DFT results

PBEsol+D3(BJ) gives Au2SbSn (P4/mmm) a heat of formation of -0.12 eV/atom.
r²SCANh predicts that Mg4S7Sn3 (Imm2) (pressure: 1.5 GPa) has an atomic volume of 20.5 Å³/atom.
PET-OMat-S (machine-learned potential) gives Ga3Sc4BN8 (P3m1) an atomic volume of 12.6 Å³/atom.
HSE06+BSE gives CaGeLa2O6 (R-3) (remark: doubtful) an E_b (lowest direct exciton) of 0.700 eV, an excitation energy of the lowest-lying bright excitonic state of 5.816 eV and a 589 nm refractive index with excitonic contributions included of 2.086.
LAK predicts that AuNiSn8 (C222) (remark: doubtful: it includes the strain energy of another functional's geometry) has a heat of formation of 0.19 eV/atom.
SOGGA predicts that BCdH5 (C2/c) (-1.5% equibiaxial strain in (001)) has an atomic volume of 9.3 Å³/atom.
SCAN gives As2S2Se (R-3m) an effective mass of electrons of 0.19 m_0.
PET-OMat-S+D3(BJ) (machine-learned potential) predicts that CdSe (R-3m) (in the unit cell of CdTe) has a B_0 of 7 GPa. As measured, unstrained CdSe (wurtzite, P63mc) has a bulk modulus of 53.7 GPa.
PET-MAD-S 1.6 (machine-learned potential) gives CaLaSe2 (P4/mmm) an atomic volume of 27.4 Å³/atom.
rSCAN predicts that AlCuSiTe4 (I-4) (remark: doubtful: it includes the strain energy of another functional's geometry) has a heat of formation of -0.28 eV/atom.
LAK gives ScBiIn2O6 (P-6m2) an effective mass of electrons of 0.49 m_0.
WC gives HfSiV (P-62m) a density of states within about 0.2 eV of the Fermi energy of 0.951 states/eV per atom, a spin polarization near the Fermi level of 56.24 % and a highest spin moment of any atom of 0.630 Bohr magnetons.
r2SCAN meta-GGA gives S2SeTe3Zn6 (P1) (pressure: 4 GPa) an atomic volume of 22.9 Å³/atom.
HSE12s predicts that Ga3N2P (Cmc2_1) has a computed minimum direct energy gap of 3.054 eV.
HSE06 hybrid DFT gives Nb4Ni3Rh (Pmmm) an atomic volume of 14.3 Å³/atom.
r2SCAN meta-GGA predicts that AlCo4Fe2Si (P4/nmm) has a density of states within about 0.4 eV of the Fermi energy of 0.197 states/eV per atom, a spin polarization near the Fermi level of 69.91 % and a highest spin moment of any atom of 3.001 Bohr magnetons.
BEEF-vdW predicts that Fe2Ni3Pt5 (C2/m) (remark: doubtful: it includes the strain energy of another functional's geometry) has a heat of formation of -0.10 eV/atom.
GFN1-xTB (tight binding) predicts that ordered Ge0.2Si0.8 (I4_1/amd) has an elastic modulus C44 of 53.18 GPa, a ν_VRH of 0.274, a calculated Vickers hardness (empirical relation) of 6.562 GPa, an isotropic aggregate V_P of 7.142 km/s, a transverse wave speed c_T in a polycrystalline solid of 3.983 km/s and an elastic-constant Debye temperature T_D of 468.2 K. Experimentally, Ge0.2Si0.8 (alloy, Fd-3m) has a Poisson's ratio of 0.235 (polycrystal, n-type, ball milled and hot pressed) and a nanoindentation hardness of 13.7 GPa (polycrystal, n-type, ball milled, spark plasma sintered).
r2SCAN meta-GGA gives YScAlIn3Te6 (P1) a heat of formation of -0.81 eV/atom.
DFT (PBEsol) predicts that Ir2Si (Fm-3m) has a density of states within about 0.2 eV of the Fermi energy of 0.832 states/eV per atom, a mean Fermi velocity ⟨v_F⟩ of 6.484 10⁵ m/s, a polycrystalline shear modulus in the Voigt-Reuss-Hill approximation of 73.00 GPa, a Young's modulus (Voigt–Reuss–Hill average) of 201.4 GPa, a ν_VRH of 0.379 and an isotropic aggregate V_P of 4.906 km/s.
HSE06 hybrid DFT gives Ba2SnTe3 (C2/c) (pressure: 4.5 GPa) a maximum first-shell bond length around tin of 3.175 Å and a relative volume change of -11.03 %.
MS0 predicts that SSeV (Cm) (treated as non-magnetic) has a density of states within about 0.4 eV of the Fermi energy of 0.644 states/eV per atom.
PBE+U predicts that F8Ni2Sr (I422) has a lattice constant a of 5.363 Å and a lattice constant c of 11.28 Å.
r2SCAN meta-GGA gives ordered In0.8Al0.2As0.2Sb0.8 (R3m) (-1.5% equibiaxial strain in (0001)) a lattice constant a of 4.458 Å, a lattice constant c of 55.74 Å, a calculated density of 5.444 g/cm3, an average nearest-neighbor distance of 2.700 Å, a shortest center-to-vertex distance in the As coordination polyhedron of 2.458 Å and a maximum first-shell bond length around arsenic of 2.701 Å.
r2SCAN meta-GGA gives AgHgLa2 (Fm-3m) (remark: doubtful) a density of states within about 0.2 eV of the Fermi energy of 0.946 states/eV per atom.
MACE-MPA-0 (machine-learned potential) predicts that Ga2Ni2Sr (Fddd) has a heat of formation of -0.42 eV/atom.
PET-OMat-S (machine-learned potential) predicts that ordered VMn2Ge0.5Si0.5 (P4/mmm) has a polycrystalline shear modulus in the Voigt-Reuss-Hill approximation of 94.79 GPa, a Young's modulus (Voigt–Reuss–Hill average) of 244.1 GPa, an elastic modulus C11 of 310.1 GPa, an elastic modulus C12 of 110.8 GPa, an elastic modulus C13 of 129.9 GPa and an elastic modulus C33 of 371.8 GPa.
HSE06 hybrid DFT gives O4Rb3Tc (I-42m) ([100] axis strained uniaxially by +1%) a computed minimum direct energy gap of 2.611 eV, an elastic strain energy of 0.268 meV atom⁻¹ and a uniaxial stress (+ tensile, − compressive) of 0.437 GPa.
HSE06 hybrid DFT gives Ag2F4O2Ru (C2/m) (-3% equibiaxial strain in (010)) a computed band gap of 1.99 eV.
HSE06+BSE predicts that Cd2Al2SiGeO8F2 (C2) (-2.4% uniaxial strain along [010], other dimensions held) has a 589 nm refractive index with excitonic contributions included of 1.853.
DFT (PBEsol) gives Au2BeSe3SiTe (P1) a calculated density of 7.266 g/cm3, an average nearest-neighbor distance of 2.349 Å, a lattice constant a of 5.879 Å, a b of 5.892 Å, a lattice constant c of 6.574 Å and an average distance from the Au site to its 4 nearest neighbors of 2.682 Å.
rev-vdW-DF2 predicts that ordered MnClBr0.5I0.5 (Cm) (parallel magnetic moments) has a magnetic moment of 1.67 μB per atom.